harmonic transition-state theory on r²SCAN+rVV10//rev-vdW-DF2 predicts that the reaction SiH3CH3* → SiH2CH3* + H* on Si-terminated IrSi(011) (axes b < a < c) precovered with 4.4 PF3 per nm² (A = 1.57 nm²) (remark: the same calculation in rev-vdW-DF2 missed its lab check on clean surfaces' barriers; any barrier to entering the layer is left out) has a log10(s_r) at 300 °C, with s_r the reactive sticking coefficient without blocking by the layer of -2.5.